Computed values

DFT-r2SCAN predicts that rock-salt CaS has a density of 2.59 g/cm³, an energy above competing phases of -399 meV/atom and a cohesive energy of 4.98 eV/atom. When it is measured, the density is 2.602 g/cm³ (oldhamite, at STP) and the cohesive energy is 228 kcal/mol (298 K).

DFT-r2SCAN predicts that tetragonal Nb3Cr2In (P42/mmc) (non-spin-polarized) has a density of 8.39 g/cm³, a cohesive energy of 4.49 eV/atom and a states at Fermi level of 0.905 per eV per atom.

r2SCAN+U gives β-Ni2P2O7 a density of 4.18 g/cm³ and an energy above competing phases of 10 meV/atom. In experiments on it, the density is 4.1698 g/cm³ (β, single crystal, 853 K, X-ray density, high-temperature Weissenberg X-ray).

DFT-r2SCAN gives monoclinic Ti2Nb3Te4 (C2/m) a density of 7.45 g/cm³, an energy above competing phases of 6 meV/atom, a cohesive energy of 4.82 eV/atom and a states at Fermi level of 0.49 per eV per atom.

DFT-PBEsol predicts that tetragonal Ni8Pt3Zn (P4/mmm) has a density of 13.10 g/cm³ and a states at Fermi level of 1.48 per eV per atom.

DFT-r2SCAN predicts that monoclinic LaGeO2(PO4) (P21/c) has a density of 5.00 g/cm³, an energy above competing phases of 67 meV/atom and a cohesive energy of 5.88 eV/atom.

DFT-r2SCAN gives rhombohedral Rh3F4 (R3) a density of 7.49 g/cm³, an energy above competing phases of 91 meV/atom, a cohesive energy of 4.12 eV/atom and a states at Fermi level of 0.36 per eV per atom.

DFT-r2SCAN gives La3MoO6 (P-1) a density of 5.98 g/cm³ and an energy above competing phases of 69 meV/atom.

DFT-PBEsol predicts that NiPdCu2 (P4/mmm) has a density of 10.16 g/cm³, an energy above competing phases of 68 meV/atom and a states at Fermi level of 0.80 per eV per atom.

DFT-r2SCAN gives monoclinic Nb3In6Si (C2/m) a density of 7.27 g/cm³, an energy above competing phases of 129 meV/atom, a cohesive energy of 3.97 eV/atom and a states at Fermi level of 0.56 per eV per atom.

DFT-r2SCAN predicts that tetragonal Ti2Nb3C (I4/mmm) has a density of 6.68 g/cm³, an energy above competing phases of 246 meV/atom, a cohesive energy of 6.18 eV/atom and a states at Fermi level of 1.04 per eV per atom.

DFT-r2SCAN gives trigonal Sc2CBr2 (P-3m1) a density of 4.21 g/cm³, an energy above competing phases of -56 meV/atom and a cohesive energy of 5.17 eV/atom.

r2SCAN+U gives CaFe2O3 (Pmmn) a density of 4.11 g/cm³ and an energy above competing phases of 66 meV/atom.

DFT-r2SCAN predicts that orthorhombic Pt2IrO6 (Pmn21) has a density of 11.71 g/cm³, an energy above competing phases of 5 meV/atom, a cohesive energy of 4.68 eV/atom and a states at Fermi level of 0.16 per eV per atom.

r2SCAN+U gives NiGe2O5 (P63/mmc) a density of 5.66 g/cm³ and an energy above competing phases of 307 meV/atom.

DFT-r2SCAN predicts that hexagonal LaGaWO6 (P63/m) has a density of 6.87 g/cm³, an energy above competing phases of 224 meV/atom and a cohesive energy of 6.08 eV/atom.

DFT-r2SCAN predicts that orthorhombic NaTaWN4 (C2221) has a density of 5.93 g/cm³ and a cohesive energy of 5.95 eV/atom.

r2SCAN+U+rVV10 predicts that Ba4ZnScOsMoO12 (Pmmn) has a density of 7.08 g/cm³ and an energy above competing phases of 6 meV/atom.

DFT-r2SCAN predicts that tetragonal Mn3PtAs2 (I-42d) has a density of 8.24 g/cm³, an energy above competing phases of 150 meV/atom, a cohesive energy of 3.92 eV/atom and a states at Fermi level of 0.16 per eV per atom.

r2SCAN+rVV10 predicts that monoclinic GeIrF8 (P2/c) has a density of 5.84 g/cm³, an energy above competing phases of 15 meV/atom and a cohesive energy of 3.94 eV/atom.

DFT-r2SCAN gives trigonal BaMg2Sb2 (P-3m1) a density of 4.38 g/cm³, an energy above competing phases of -112 meV/atom and a cohesive energy of 3.08 eV/atom. Experiment gives it a density of 4.47 g/cm³ (Al2CaSi2 type, X-ray density).

DFT-r2SCAN predicts that HgTeS3 (Cc) has a density of 4.95 g/cm³ and a cohesive energy of 2.33 eV/atom.

r2SCAN+rVV10 gives La5CeTh9 (P3m1) a density of 10.06 g/cm³, an energy above competing phases of 34 meV/atom, a cohesive energy of 5.48 eV/atom and a states at Fermi level of 1.38 per eV per atom.

DFT-r2SCAN gives cubic Pd2HgPb (Fm-3m) a density of 13.70 g/cm³, an energy above competing phases of 56 meV/atom, a cohesive energy of 3.07 eV/atom and a states at Fermi level of 0.31 per eV per atom.

DFT-r2SCAN predicts that Co2Ru5 (P-6) has a density of 11.61 g/cm³, an energy above competing phases of 135 meV/atom, a cohesive energy of 5.71 eV/atom and a states at Fermi level of 0.96 per eV per atom.

DFT-r2SCAN gives Rb2Au2Sn (Fdd2) a density of 6.64 g/cm³, an energy above competing phases of -31 meV/atom and a cohesive energy of 2.71 eV/atom.

DFT-r2SCAN gives WReCo4B2 (Amm2) a density of 13.01 g/cm³, an energy above competing phases of 94 meV/atom, a cohesive energy of 5.99 eV/atom and a states at Fermi level of 0.62 per eV per atom.

DFT-r2SCAN gives triclinic YNbF6 (P-1) a density of 4.04 g/cm³, an energy above competing phases of 82 meV/atom and a cohesive energy of 5.70 eV/atom.

r2SCAN+rVV10 gives Bi2ZrSnS6 (P21/m) (no spin) a density of 5.50 g/cm³ and a cohesive energy of 4.14 eV/atom.

DFT-r2SCAN gives rhombohedral MnReN2 (R3m) a density of 10.48 g/cm³, an energy above competing phases of 154 meV/atom, a cohesive energy of 5.26 eV/atom and a states at Fermi level of 0.12 per eV per atom.

r2SCAN+rVV10 predicts that orthorhombic Ti3CSb (Pnma) has a density of 6.13 g/cm³, a cohesive energy of 5.85 eV/atom and a states at Fermi level of 0.447 per eV per atom.

DFT-r2SCAN gives tetragonal NbMnC (P4/nmm) a density of 7.16 g/cm³, a cohesive energy of 6.20 eV/atom and a states at Fermi level of 0.242 per eV per atom.